Ir8Ni (space group Immm) was studied in HSE06, where its cell volume per atom equals 14 Å³ per atom.
Within r²SCAN, the neutral Va_Sc defect in Ru₃Sc₃Ge₂Si (space group P-62m, no. 189) (27-atom cell) is found to have a N(E) within ~0.4 eV of EF of 0.433 states/eV per atom.
Br substituting for O (5-fold site) in BaAl2O4 (space group P6322) (12.5% Br) was studied in HSE06 (remark: doubtful: the result may have an error that comes from the set-up or the analysis), where its ⟨d⟩ from the doped site to its 2 NNs equals 2.939 Å.
the (1 1 0) Mo₄W₂Nb surface (space group Fmmm, no. 69) (3.9 Å film) was studied in r²SCAN, where its average nearest-neighbour interatomic distance equals 2.458 Å, its vertical distance between the film's topmost and bottommost nuclei equals 2.353 Å and its shortest interatomic distance equals 2.291 Å.
Within r²SCAN, a neutral Cl interstitial in CsCaMnCl6 (space group C2) (27-atom cell, from the pure elements) is found to have an E_form of -0.4 eV.
The S_N defect (site 2 of 6) in AlIn₂N₃ (space group P3m1, no. 156) (1 in 18) was studied in PBEsol, where its calculated maximum bandgap in the neighbourhood of the Fermi energy equals 0.232 eV and its calculated HOMO-LUMO gap equals 0.000 eV.
Within r²SCAN+D3(BJ)-ATM, the neutral Va_Ca defect in Cu₄Mg₂Ca (space group I4/mmm, no. 139) (28-atom cell, from the pure elements) is found to have an E_form of 3.0 eV.
FrAsH (space group C2/m, no. 12) was studied in PET-MAD-S 1.6 (machine-learned potential) (remark: doubtful: it relaxed to a cell whose proportions differ from the given one's by over 8%), where its lowest optical phonon frequency at Γ (imaginary shown as negative) equals 27.63 cm-1.